Relaxed structures from a DFT study of interstitial Li at the P core of the Lomer edge dislocation in InP (F-43m)

They can include metastable forms and reference structures, such as a clean host or a free molecule. Learned potentials proposed many of the starting structures, and made any amorphous part.

The defect in the dipole's cell (In280LiP280, net moment 0.8 μB), relaxed in r2SCAN:
561
Lattice="20.6708 -20.9767 -2.0937 20.6722 20.9767 2.0832 0 0 16.707" pbc="T T T"
In 20.713 -18.744 0.002
P 22.87 -17.254 -0.005
P 18.738 -17.195 -0.004
In 21.266 -12.767 -0.004
In 25.396 -12.804 -0.007
In 17.207 -12.643 -0.004
In 13.13 -12.445 -0.002
P 27.554 -11.353 -0.008
P 23.35 -11.26 -0.006
P 19.283 -11.201 -0.004
P 11.02 -11.093 -0.002
P 15.23 -11.096 -0.003
In 8.952 -6.916 -0.001
In 13.094 -6.916 -0.004
In 17.19 -6.832 -0.003
In 21.203 -6.74 -0.005
In 25.361 -6.736 -0.007
In 29.583 -6.662 -0.008
In 33.778 -6.67 -0.009
P 11.022 -5.535 -0.002
P 6.933 -5.431 -0.002
P 15.112 -5.434 -0.003
P 19.128 -5.228 -0.004
P 23.239 -5.225 -0.006
P 27.419 -5.176 -0.007
P 35.995 -5.154 -0.01
P 31.693 -5.065 -0.008
In 9.658 -1.224 -0.003
In 12.396 -1.227 -0.003
In 1.588 -0.756 0
In 5.736 -0.844 -0.003
In 16.321 -0.848 -0.002
In 20.475 -0.766 -0.005
In 24.684 -0.733 -0.005
In 38.721 -0.65 -0.012
In 28.952 -0.644 -0.007
In 34.422 -0.639 -0.01
P 20.241 -20.206 2.08
In 23.128 -15.779 2.085
In 19.008 -15.731 2.086
P 25.283 -14.312 2.082
P 21.117 -14.243 2.084
P 17.116 -14.078 2.085
In 19.297 -9.753 2.085
In 23.366 -9.757 2.083
In 27.546 -9.803 2.081
In 11.022 -9.69 2.086
In 15.218 -9.692 2.085
P 8.921 -8.322 2.088
P 13.121 -8.322 2.085
P 17.272 -8.253 2.086
P 25.454 -8.256 2.082
P 21.315 -8.219 2.083
P 29.618 -8.214 2.081
In 11.024 -4.127 2.086
In 7.07 -4.016 2.087
In 14.983 -4.017 2.086
In 18.899 -3.765 2.084
In 23.014 -3.738 2.083
In 27.257 -3.662 2.082
In 36.034 -3.658 2.143
In 31.663 -3.514 2.086
P 9.075 -2.574 2.086
P 12.974 -2.578 2.086
P 5.263 -2.276 2.086
P 16.79 -2.279 2.086
P 20.88 -2.219 2.084
P 25.042 -2.205 2.083
P 38.334 -2.214 2.063
P 29.351 -2.108 2.081
P 33.988 -2.091 2.085
In 8.511 2.009 2.087
In 13.541 2.005 2.086
In 4.221 2.187 2.089
In 17.832 2.18 2.085
In 22.011 2.213 2.084
In 26.095 2.256 2.083
In 37.294 2.272 2.085
In 29.913 2.76 2.082
In 33.465 2.763 2.079
P 11.023 3.205 2.086
P 6.465 3.612 2.086
P 15.585 3.609 2.086
P 19.854 3.716 2.084
P 23.98 3.774 2.083
P 27.806 4.075 2.082
P 35.573 4.077 2.081
P 31.689 4.476 2.081
In 8.942 8.006 2.086
In 13.096 8 2.086
In 17.318 8.163 2.085
In 21.454 8.2 2.083
In 25.508 8.332 2.083
In 29.583 8.532 2.081
P 11.023 9.601 2.086
P 15.16 9.618 2.085
P 19.366 9.71 2.084
P 23.43 9.777 2.083
P 27.482 9.882 2.082
In 25.531 14.146 2.081
In 17.356 14.168 2.084
In 21.546 14.217 2.084
P 19.487 15.756 2.084
P 23.592 15.757 2.083
Li 17.521 17.28 2.084
In 20.706 -18.756 4.175
P 22.864 -17.259 4.17
P 18.735 -17.201 4.171
In 21.266 -12.768 4.173
In 25.396 -12.804 4.17
In 17.207 -12.643 4.173
In 13.13 -12.446 4.175
P 27.554 -11.353 4.17
P 23.35 -11.26 4.171
P 19.283 -11.201 4.173
P 11.021 -11.094 4.175
P 15.231 -11.096 4.174
In 8.953 -6.916 4.176
In 13.094 -6.915 4.173
In 17.19 -6.831 4.174
In 21.202 -6.74 4.172
In 25.358 -6.736 4.171
In 29.577 -6.66 4.171
In 33.778 -6.665 4.179
P 11.023 -5.535 4.175
P 6.934 -5.432 4.175
P 15.113 -5.434 4.174
P 19.127 -5.228 4.172
P 23.238 -5.224 4.171
P 27.414 -5.176 4.171
P 35.957 -5.191 4.193
P 31.684 -5.069 4.172
In 9.658 -1.224 4.175
In 12.396 -1.227 4.174
In 1.586 -0.754 4.189
In 5.735 -0.844 4.176
In 16.321 -0.848 4.175
In 20.476 -0.766 4.172
In 24.685 -0.733 4.172
In 38.711 -0.718 4.184
In 28.954 -0.644 4.172
In 34.418 -0.635 4.18
P 7.941 0.618 4.175
P 14.111 0.616 4.174
P 3.765 0.742 4.177
P 18.29 0.737 4.173
P 22.483 0.769 4.172
P 26.692 0.837 4.171
P 36.699 0.834 4.161
P 30.572 1.379 4.171
P 32.805 1.384 4.168
In 11.021 4.8 4.174
In 6.656 5.105 4.175
In 15.39 5.099 4.175
In 19.592 5.188 4.173
In 23.71 5.237 4.172
In 27.695 5.509 4.17
In 35.688 5.512 4.17
In 31.691 5.829 4.169
P 8.922 6.441 4.174
P 13.123 6.438 4.175
P 17.435 6.66 4.174
P 21.601 6.729 4.172
P 25.595 6.899 4.171
P 29.586 7.14 4.169
P 33.796 7.139 4.17
In 11.016 11.163 4.173
In 15.157 11.16 4.176
In 19.355 11.204 4.174
In 23.421 11.222 4.171
In 27.498 11.285 4.17
P 17.261 12.705 4.189
P 25.442 12.726 4.17
P 13.099 12.765 4.177
P 21.397 12.759 4.176
In 19.754 17.249 4.222
In 23.835 17.213 4.178
P 21.858 18.77 4.176
P 20.236 -20.207 6.26
In 23.125 -15.783 6.259
In 19.008 -15.735 6.26
P 25.281 -14.314 6.258
P 21.116 -14.245 6.26
P 17.117 -14.08 6.261
In 19.297 -9.753 6.261
In 23.365 -9.757 6.259
In 27.546 -9.803 6.258
In 11.022 -9.689 6.263
In 15.218 -9.691 6.261
P 8.922 -8.322 6.265
P 13.122 -8.322 6.261
P 17.272 -8.253 6.262
P 25.453 -8.256 6.259
P 21.315 -8.219 6.26
P 29.617 -8.215 6.258
In 11.024 -4.127 6.263
In 7.069 -4.015 6.264
In 14.983 -4.017 6.262
In 18.899 -3.764 6.261
In 23.015 -3.738 6.26
In 27.261 -3.66 6.259
In 36.113 -3.651 6.267
In 31.681 -3.511 6.26
P 9.075 -2.575 6.263
P 12.974 -2.578 6.263
P 5.26 -2.277 6.263
P 16.79 -2.28 6.263
P 20.881 -2.219 6.261
P 25.044 -2.205 6.26
P 38.345 -2.208 6.254
P 29.358 -2.11 6.258
P 34.017 -2.11 6.259
In 8.51 2.009 6.263
In 13.541 2.005 6.263
In 4.22 2.187 6.266
In 17.832 2.18 6.262
In 22.011 2.213 6.261
In 26.095 2.256 6.26
In 37.294 2.257 6.255
In 29.913 2.761 6.259
In 33.465 2.763 6.258
P 11.023 3.205 6.263
P 6.464 3.612 6.263
P 15.585 3.609 6.263
P 19.854 3.716 6.261
P 23.98 3.774 6.26
P 27.806 4.075 6.259
P 35.577 4.069 6.254
P 31.689 4.476 6.258
In 8.943 8.007 6.262
In 13.097 8.002 6.263
In 17.319 8.166 6.263
In 21.453 8.202 6.261
In 25.508 8.332 6.259
In 29.583 8.532 6.258
P 11.023 9.603 6.262
P 15.161 9.619 6.266
P 19.367 9.712 6.264
P 23.43 9.777 6.259
P 27.482 9.882 6.258
In 25.532 14.145 6.26
In 17.355 14.24 6.267
In 21.524 14.234 6.268
P 19.482 15.748 6.275
P 23.593 15.751 6.262
In 20.706 -18.756 8.345
P 22.864 -17.259 8.348
P 18.735 -17.201 8.349
In 21.265 -12.768 8.348
In 25.396 -12.805 8.345
In 17.207 -12.644 8.348
In 13.131 -12.446 8.349
P 27.553 -11.354 8.346
P 23.349 -11.26 8.347
P 19.283 -11.201 8.349
P 15.231 -11.096 8.349
In 13.094 -6.915 8.349
In 21.203 -6.74 8.348
In 25.359 -6.735 8.347
In 29.581 -6.658 8.346
In 33.791 -6.656 8.345
P 19.127 -5.228 8.349
P 23.238 -5.224 8.348
P 27.416 -5.176 8.347
P 35.967 -5.177 8.344
P 31.688 -5.069 8.345
In 20.476 -0.766 8.349
In 24.685 -0.733 8.348
In 38.704 -0.725 8.343
In 28.955 -0.645 8.346
In 34.423 -0.641 8.345
P 18.29 0.737 8.35
P 22.483 0.77 8.349
P 26.692 0.837 8.348
P 36.695 0.837 8.344
P 30.572 1.379 8.347
P 32.805 1.379 8.344
In 19.591 5.189 8.35
In 23.709 5.237 8.348
In 27.695 5.509 8.347
In 35.691 5.504 8.344
In 31.691 5.831 8.346
P 21.601 6.729 8.349
P 25.595 6.899 8.347
P 29.586 7.141 8.346
P 33.799 7.135 8.345
In 23.422 11.221 8.348
In 27.499 11.284 8.348
P 25.444 12.724 8.347
P 11.021 -11.094 8.351
In 8.953 -6.916 8.353
In 17.19 -6.831 8.351
P 11.023 -5.535 8.351
P 6.934 -5.433 8.351
P 15.113 -5.434 8.351
In 9.657 -1.224 8.351
In 12.395 -1.227 8.351
In 1.579 -0.758 8.354
In 5.733 -0.844 8.351
In 16.321 -0.848 8.352
P 7.94 0.618 8.351
P 14.111 0.616 8.351
P 3.762 0.74 8.352
In 11.022 4.8 8.351
In 6.656 5.105 8.351
In 15.39 5.1 8.351
P 8.922 6.441 8.35
P 13.123 6.438 8.351
P 17.435 6.661 8.351
In 11.015 11.162 8.353
In 15.162 11.172 8.352
In 19.35 11.216 8.35
P 17.261 12.72 8.351
P 13.091 12.759 8.356
P 21.402 12.755 8.351
In 19.71 17.245 8.36
In 23.827 17.215 8.351
P 21.843 18.76 8.351
P 20.241 -20.207 10.44
In 23.128 -15.779 10.433
In 19.008 -15.731 10.434
P 25.283 -14.312 10.434
P 21.117 -14.244 10.436
P 17.116 -14.078 10.437
In 19.297 -9.753 10.437
In 23.365 -9.757 10.435
In 27.546 -9.803 10.433
In 11.023 -9.69 10.439
In 15.218 -9.692 10.438
P 8.922 -8.322 10.441
P 13.122 -8.322 10.438
P 17.272 -8.254 10.439
P 25.453 -8.256 10.435
P 21.315 -8.219 10.436
P 29.616 -8.216 10.433
In 11.024 -4.127 10.44
In 7.069 -4.015 10.439
In 14.983 -4.017 10.439
In 18.899 -3.764 10.437
In 23.015 -3.738 10.436
In 27.261 -3.66 10.435
In 36.113 -3.652 10.421
In 31.681 -3.511 10.431
P 9.075 -2.575 10.44
P 12.974 -2.578 10.439
P 5.26 -2.277 10.438
P 16.79 -2.28 10.44
P 20.881 -2.22 10.437
P 25.044 -2.205 10.436
P 38.345 -2.209 10.432
P 29.358 -2.11 10.434
P 34.018 -2.11 10.431
In 8.51 2.009 10.439
In 13.541 2.005 10.439
In 4.22 2.187 10.439
In 17.832 2.18 10.438
In 22.011 2.214 10.437
In 26.095 2.256 10.436
In 37.294 2.257 10.432
In 29.912 2.761 10.435
In 33.465 2.763 10.429
P 11.023 3.205 10.439
P 6.464 3.613 10.439
P 15.585 3.609 10.44
P 19.854 3.716 10.438
P 23.98 3.774 10.437
P 27.806 4.076 10.436
P 35.577 4.069 10.434
P 31.689 4.477 10.434
In 8.942 8.005 10.439
In 13.098 8.004 10.439
In 17.318 8.168 10.439
In 21.451 8.204 10.437
In 25.509 8.331 10.436
In 29.584 8.532 10.435
P 11.02 9.599 10.439
P 15.161 9.622 10.439
P 19.365 9.715 10.437
P 23.432 9.775 10.436
P 27.482 9.881 10.436
In 25.531 14.145 10.435
In 17.354 14.243 10.438
In 21.519 14.236 10.437
P 19.48 15.75 10.437
P 23.592 15.75 10.436
In 20.713 -18.743 12.517
P 22.87 -17.254 12.523
P 18.738 -17.195 12.525
In 21.266 -12.767 12.525
In 25.396 -12.804 12.522
In 17.207 -12.643 12.525
In 13.13 -12.445 12.527
P 27.554 -11.353 12.522
P 23.35 -11.26 12.524
P 19.283 -11.201 12.526
P 11.02 -11.093 12.528
P 15.23 -11.096 12.527
In 8.953 -6.916 12.529
In 13.094 -6.916 12.526
In 17.19 -6.832 12.527
In 21.202 -6.74 12.525
In 25.358 -6.736 12.523
In 29.577 -6.661 12.52
In 33.778 -6.665 12.512
P 11.023 -5.535 12.528
P 6.934 -5.432 12.528
P 15.113 -5.434 12.528
P 19.127 -5.228 12.526
P 23.238 -5.225 12.525
P 27.414 -5.176 12.523
P 35.957 -5.191 12.495
P 31.683 -5.07 12.519
In 9.658 -1.224 12.527
In 12.396 -1.227 12.528
In 1.586 -0.754 12.518
In 5.735 -0.845 12.525
In 16.321 -0.848 12.528
In 20.476 -0.766 12.526
In 24.685 -0.733 12.525
In 38.711 -0.717 12.502
In 28.954 -0.644 12.52
In 34.418 -0.635 12.509
P 7.94 0.618 12.528
P 14.111 0.616 12.527
P 3.765 0.741 12.527
P 18.29 0.737 12.526
P 22.483 0.769 12.526
P 26.692 0.838 12.524
P 36.699 0.833 12.527
P 30.572 1.379 12.523
P 32.804 1.384 12.519
In 11.022 4.8 12.527
In 6.656 5.105 12.527
In 15.39 5.1 12.528
In 19.591 5.189 12.526
In 23.709 5.237 12.525
In 27.695 5.509 12.525
In 35.688 5.512 12.519
In 31.691 5.829 12.522
P 8.922 6.441 12.528
P 13.123 6.438 12.527
P 17.435 6.661 12.526
P 21.601 6.729 12.524
P 25.595 6.899 12.525
P 29.586 7.14 12.524
P 33.796 7.139 12.522
In 11.015 11.162 12.526
In 15.162 11.172 12.526
In 19.35 11.216 12.525
In 23.422 11.221 12.523
In 27.499 11.284 12.524
P 17.261 12.719 12.524
P 25.444 12.724 12.523
P 13.091 12.758 12.522
P 21.402 12.755 12.523
In 19.71 17.245 12.514
In 23.827 17.215 12.522
P 21.843 18.76 12.523
In 36.033 -3.657 14.543
P 20.259 -20.189 14.613
In 23.128 -15.778 14.613
In 19.009 -15.729 14.614
P 25.283 -14.312 14.611
P 21.117 -14.243 14.614
P 17.117 -14.077 14.614
In 19.297 -9.753 14.614
In 23.366 -9.757 14.613
In 27.546 -9.803 14.611
In 11.022 -9.689 14.616
In 15.218 -9.691 14.615
P 8.921 -8.322 14.618
P 13.121 -8.322 14.615
P 17.272 -8.253 14.616
P 25.454 -8.256 14.612
P 21.315 -8.219 14.613
P 29.618 -8.214 14.61
In 11.024 -4.127 14.616
In 7.071 -4.015 14.615
In 14.983 -4.017 14.616
In 18.899 -3.765 14.614
In 23.014 -3.738 14.613
In 27.257 -3.662 14.612
In 31.662 -3.515 14.605
P 9.076 -2.575 14.616
P 12.975 -2.578 14.616
P 5.262 -2.276 14.616
P 16.79 -2.28 14.617
P 20.88 -2.22 14.614
P 25.042 -2.205 14.613
P 38.335 -2.215 14.622
P 29.351 -2.108 14.611
P 33.987 -2.092 14.604
In 8.51 2.009 14.616
In 13.541 2.005 14.616
In 4.221 2.187 14.616
In 17.832 2.18 14.615
In 22.011 2.214 14.614
In 26.095 2.256 14.613
In 37.293 2.273 14.603
In 29.913 2.76 14.612
In 33.465 2.763 14.608
P 11.023 3.205 14.616
P 6.464 3.612 14.616
P 15.585 3.609 14.616
P 19.854 3.716 14.614
P 23.98 3.774 14.613
P 27.806 4.075 14.613
P 35.572 4.077 14.608
P 31.689 4.476 14.611
In 8.943 8.007 14.617
In 13.096 8.002 14.615
In 17.318 8.166 14.615
In 21.453 8.201 14.613
In 25.508 8.332 14.614
In 29.583 8.532 14.612
P 11.023 9.602 14.616
P 15.16 9.619 14.612
P 19.367 9.711 14.611
P 23.43 9.777 14.613
P 27.482 9.882 14.613
In 25.532 14.145 14.61
In 17.354 14.239 14.609
In 21.523 14.234 14.606
P 19.48 15.747 14.598
P 23.593 15.751 14.61
P 7.941 0.618 16.705
P 14.111 0.616 16.704
P 3.765 0.741 16.706
P 18.29 0.737 16.703
P 22.483 0.77 16.702
P 26.691 0.838 16.701
P 36.686 0.856 16.698
P 30.573 1.378 16.701
P 32.806 1.382 16.698
In 11.021 4.8 16.704
In 6.656 5.105 16.704
In 15.39 5.099 16.704
In 19.592 5.188 16.703
In 23.71 5.237 16.702
In 27.695 5.509 16.701
In 35.689 5.511 16.698
In 31.691 5.83 16.699
P 8.922 6.441 16.705
P 13.123 6.438 16.704
P 17.435 6.66 16.703
P 21.601 6.729 16.701
P 25.595 6.899 16.702
P 29.586 7.14 16.7
P 33.796 7.139 16.699
In 11.016 11.163 16.705
In 15.157 11.16 16.701
In 19.355 11.204 16.7
In 23.421 11.222 16.701
In 27.498 11.285 16.701
P 17.26 12.704 16.687
P 25.442 12.726 16.7
P 13.098 12.764 16.701
P 21.396 12.76 16.698
In 19.755 17.247 16.652
In 23.834 17.213 16.696
P 21.857 18.77 16.697
